First-principles data

formula & case & theory & remark & result \\
\hline
a free-standing (111) film of 6 cation layers cut from polar orthorhombic (Pca21) ZrO2 & polar axis c, 1×2 cell, with 2 × (OH⁻ added on the positive face and H⁺ added on the negative face), doped with 2 La for Zr and 1 O vacancy per 92 Å² cell, dopants in the middle layers & r2SCAN on r2SCAN+rVV10 geometries & not checked against measurements & reaction energy for La doping that consumes hexagonal La$_{2}$O$_{3}$ and yields monoclinic ZrO$_{2}$ 0.588 eV per La \\
freestanding (111)-oriented Hf$_{0.5}$Zr$_{0.5}$O$_{2}$ thin film 6 cation layers thick, cut from the ferroelectric orthorhombic Pca2_1 phase & polar axis c, Hf and Zr in alternate planes, with 1 × (OH⁻ added on the positive face and H⁺ added on the negative face), doped with 2 La for Hf and 1 O vacancy per 45 Å² cell, dopants in the outermost cation layer at the polarization's positive face & r2SCAN on r2SCAN+rVV10 geometries & not checked against measurements & reaction energy for La doping that consumes hexagonal La$_{2}$O$_{3}$ and yields monoclinic HfO$_{2}$ -1.029 eV per La \\